CIN [Pmmn, No. 59] / rev-vdW-DF2 / atomic volume: 26 Å³/atom
Ga2TeSe [P-6m2, No. 187] / MACE-MPA-0+D3(BJ) (machine-learned potential) / atomic volume: 27 Å³/atom
V10NbW [C2/m], C2/m order / PET-MAD-S 1.6 (machine-learned potential) / atomic volume: 14 Å³/atom
In3Se [R-3m, No. 166] / GGA-PBEsol / atomic volume: 26 Å³/atom
ZnPtBi2O8 [P2/m, No. 10] / GGA-PBEsol / atomic volume: 12 Å³/atom
Sr2AlNbO6 [Fm-3m, No. 225] / revTPSS / atomic volume: 12 Å³/atom
Li2SnF6 [P312] / MS-B86bl / atomic volume: 12 Å³/atom
Ca2GeS4 [P21/m] / r²SCAN / atomic volume: 23 Å³/atom